DFT results

cubic ScAu2Zn in Fm-3m by mBEEF -> calculated energy gap 0.00 eV
rhombohedral Fe2CoMn3Ni2 in R3m by PET-OMat-S (machine-learned potential) -> Voigt–Reuss–Hill shear modulus 95.55 GPa, Young's modulus E in the Hill approximation 201.1 GPa, C11 238.7 GPa, C12 19.40 GPa, C13 -29.85 GPa, C33 276.9 GPa
C15H15N3O2 in P-1, at 4 GPa by HISS -> effective mass of electrons 1.77 m₀
tetragonal K3OsS4 in I4/mmm by MACE-MPA-0 (machine-learned potential) (remark: doubtful: it relaxed to a cell whose proportions differ from the given one's by over 8%) -> volume per atom 31.5 Å^3/atom
rhombohedral CoPdS3 in R3c by r²SCAN -> formation energy per atom -0.34 eV/atom
trigonal Ba3Sc2ZrO9 in P-3m1 by MACE-MPA-0 (machine-learned potential) -> formation energy per atom -3.08 eV/atom
monoclinic ScLaSe3 in P2_1/m by MGGAC -> hole eff. mass (directional harmonic avg.) 0.462 m₀
hexagonal La2LuScO6 in P-6m2 by r²SCAN -> hole eff. mass (directional harmonic avg.) 1.677 m₀
tetragonal Rb2CdGeTe4 in I-42m by HSE -> effective mass of electrons 0.38 m₀
trigonal Tl2LiCrH6 in P-3m1 by GGA-PBEsol -> formation energy per atom 0.10 eV/atom
RbInAs in C2/m by r²SCAN -> hole eff. mass (directional harmonic avg.) 0.804 m₀, Voigt–Reuss–Hill shear modulus 7.49 GPa, Young's modulus E in the Hill approximation 20.42 GPa, νH 0.363, polycrystalline longitudinal sound velocity 2.767 km s⁻¹
FeGaI6 in Cm, at 2 GPa by PBEsol+SOC -> largest single-site spin moment (m_max) 3.440 Bohr magnetons, magnitude of the largest atomic orbital magnetic moment 0.147 Bohr magnetons
C10H8I2N2Pt in C2/c, at 1 GPa by HSE06+D3 -> d_max from C to its first coordination shell 1.454 Å, change in cell volume -7.126 %
orthorhombic Ir7Pt in Fmm2 by PET-OMAD-S (machine-learned potential) -> volume per atom 14.2 Å^3/atom
orthorhombic AgC4N3 in Ima2, under biaxial strain of +1.6% in the (010) plane by HSE06+D3(BJ) -> calculated lowest direct band-gap energy E_dir 4.804 eV
Fe5Ga2Si in I4/mmm by GGA-PBEsol (remark: without LO-TO splitting) -> highest-frequency Γ mode without LO–TO splitting 372 cm⁻¹